In substituting for Cu in L12 AuCu3 (Pm-3m) (4.17% In) was studied in HSE06, where its electronic DOS in a window of about ±0.4 eV centered on the Fermi energy equals 0.239 states/eV per atom. Within HSE06, a neutral Au-on-Cs antisite defect (AuCs) in AuCsTe (Pmma, no. 51) (24-atom supercell) is found to have an average outward displacement of the defect's nearest neighbors of -0.069 angstrom and a maximum change in position of a host atom of 0.616 angstrom. Within r²SCAN, a Br-for-B substitution (BrB) in AlB2-type magnesium diboride (P6/mmm, no. 191) (sublattice concentration 1/48) is found to have an electronic DOS in a window of about ±0.4 eV centered on the Fermi energy of 0.188 states/eV per atom. A (0001) film of Ag₃Au₂ (approximately 12 Å thick, {111} in cubic notation) was studied in LDA+SOC, where its work function φ equals 5.01 eV. the (100) Cu₇GaSi₂ surface (I4/mmm, no. 139) (thickness t = 5.9 Å) was studied in BEEF-vdW, where its work function φ equals 4.74 eV. Within PBEsol, the (110) CsInP₂Zn surface (C2/m, no. 12) (thickness t = 11.9 Å) is found to have a valence band maximum below the vacuum level of 3.19 eV. ClPd₆Pt₆S₂₃ (Cm, no. 8) was studied in r²SCAN+D3(BJ), where its a-axis lattice constant equals 14.94 angstrom, its cell parameter along the b axis equals 10.55 angstrom and its c lattice constant equals 11.18 angstrom. the (001) BaIrP surface (Cmce, no. 64) (thickness t = 11.5 Å) was studied in r²SCAN+rVV10, where its work function φ equals 4.01 eV. Within r²SCAN, the (100) PtRh₃ surface (I4/mmm, no. 139) (thickness t = 9.5 Å) is found to have an electronic DOS in a window of about ±0.2 eV centered on the Fermi energy of 1.698 states/eV per atom. the (11-20) CuGa₄Ni₂Y surface (R-3m, no. 166) (thickness t = 10.1 Å) was studied in r²SCAN+rVV10, where its γ_surf equals 1.49 J m-2. Within vdW-DF2, a sheet of ordered W₀.₅Mo₀.₅SSe (P2/m, no. 10) (layer count 1) (remark: doubtful) is found to have a valence band maximum below the vacuum level of 6.12 eV. Ag substituting for Na (5-fold site) in Na2MnP2O7 (P-1) (1 in 8) was studied in HSE06, where its a-axis lattice constant equals 5.365 angstrom, its cell parameter along the b axis equals 6.648 angstrom, its c lattice constant equals 9.463 angstrom, its average distance from the dopant site to its 5 nearest neighbors equals 2.519 angstrom and its ΔV/V (per-atom volumes) equals 0.447 %. Within r²SCAN, a neutral vacancy on the P sublattice (VP) in PSc₃ (Pnma, no. 62) (Sc-rich environment, 32 atoms per supercell) is found to have an E_f of 0.82 eV. the (110) half-Heusler MnNiSb surface (F-43m, no. 216) (thickness t = 6.2 Å) was studied in LDA, where its electronic DOS in a window of about ±0.2 eV centered on the Fermi energy equals 0.484 states/eV per atom, its spin polarization near the Fermi level equals 16.22 % and its highest spin moment of any atom equals 3.859 Bohr magnetons. A sheet of CrO₆Pd₂ (C2/m, no. 12) (layer count 1) was studied in rVV10, where its net spin moment equals 0.22 Bohr magnetons per atom. A neutral O vacancy (site 1 of 2) in BaSrW2O8 (I-4m2) (36-atom cell, from the pure elements) was studied in SCAN+rVV10 (remark: doubtful: it includes the strain energy of another functional's geometry), where its E_f equals 5.53 eV.